Calculated properties

Crystal; Symmetry; Case; Method; Remark; Result
HfCuZn; P-62m; -; vdW-DF3-opt2; -; density of states N(E) averaged over approximately EF ± 0.2 eV 0.642 states/eV per atom
MgRuGa; I4mm; (110) surface, 9.0 Å film; HSEsol+SOC; -; vacuum work function 4.3 eV
NdCoSi3; I4mm, tetragonal; (100) slab, 6.1 Å film; DFT-PBEsol; -; "density of states N(E) averaged over approximately EF ± 0.2 eV 1.322 states/eV per atom; spin polarization near EF 63.76 %; maximum local spin moment 3.220 μB"
In3P2As; Pm, monoclinic; In_i⁰, 24-atom cell, from the pure elements; WC; doubtful: it includes the strain energy of another functional's geometry; defect formation energy 3.1 eV
A15 Nb3Ge; Pm-3n, cubic; Sn_Ge, 1 in 8; DFT-r2SCAN; -; "length of lattice vector a 5.167 Å; mean distance between the dopant and its 12 nearest neighbours 2.953 Å; relative change in mean atomic volume 1.184 %"
Rb2Li2ZrTe4; C2, monoclinic; V_Rb⁰, 36-atom cell; DFT-HSE06; -; "computed widest DOS gap near the Fermi level EF 2.322 eV; computed highest occupied to lowest unoccupied eigenvalue gap 0.000 eV"
PdAgF4; C2/m, monoclinic; (100) slab, 14.3 Å film; DFT-HSE06; -; computed band gap Eg 0.0 eV
Zr2TaFe; -; (110) film, about 9 Å thick, with Ru for the outermost Fe; BLYP; -; density of states N(E) averaged over approximately EF ± 0.2 eV 0.882 states/eV per atom
RuFe2Al3; P4/mmm, tetragonal; -; SevenNet-l3i5 (machine-learned potential); -; bulk modulus B 186 GPa
GaAl2AsSb2; I-4m2, tetragonal; -; PET-OMAD-S+D3(BJ) (machine-learned potential); -; lowest Γ-point phonon frequency excluding acoustic modes (imaginary reported as negative) 53.73 cm-1
YSc2AlN4; C2/m, monoclinic; -; DFT-PBEsol; -; "computed widest DOS gap near the Fermi level EF 0.250 eV; computed highest occupied to lowest unoccupied eigenvalue gap 0.250 eV"
CsVI3; P63/mmc, hexagonal; (10-10) slab, 6.9 Å film; DFT-PBEsol; not the ground state; CBM depth below vacuum 2.6 eV
HfZr2TiN4; P-6m2, hexagonal; Cr_Ti, 1 in 4; DFT-r2SCAN; -; "spin polarization near EF 11.31 %; total magnetization of the cell 3.098 μB; maximum local spin moment 2.326 μB"
Ca6Ir6AlGa2; Immm; -; DFT-HSE06; doubtful: it includes the strain energy of another functional's geometry; formation enthalpy -0.6 eV/atom
Y3Ag2Al; P-3m1; (10-10) surface, 4.4 Å film; rev-vdW-DF2; -; density of states N(E) averaged over approximately EF ± 0.2 eV 1.210 states/eV per atom
Ga2B3P5; Cm, monoclinic; -; DFT (LDA); -; formation enthalpy -0.3 eV/atom
La2SnSe; -; (010) film, about 12 Å thick (on the ordered crystal's own axes); MGGAC; -; density of states N(E) averaged over approximately EF ± 0.2 eV 0.442 states/eV per atom
BaLaAu4; P6/mmm, hexagonal; -; DFT-r2SCAN; -; volume 27 Å^3/atom
YInV2O8; I-4m2; -; DFT-r2SCAN; -; volume 13 Å^3/atom
Al; P4132, cubic; Ge_Al (site 1 of 2), 1 in 40; DFT-HSE06; doubtful; density of states N(E) averaged over approximately EF ± 0.4 eV 0.337 states/eV per atom
NiAu2; C2/m, monoclinic; (001) slab, 13.4 Å film; HISS; doubtful; vacuum work function 4.7 eV
Bi3Sb3Se2Te7; Cm, monoclinic; S_Se (next to 1 Bi and 2 Sb), 1 in 6; rVV10; -; substitutional energy -0.1 eV
V2TiGa2; P4/mbm, tetragonal; -; DFT-r2SCAN; -; computed band gap Eg 0.0 eV
ScGaO3; R3, rhombohedral; Sc_i⁰, 40-atom cell, from the pure elements; PET-OMat-S+D3(BJ) (machine-learned potential); -; defect formation energy -0.4 eV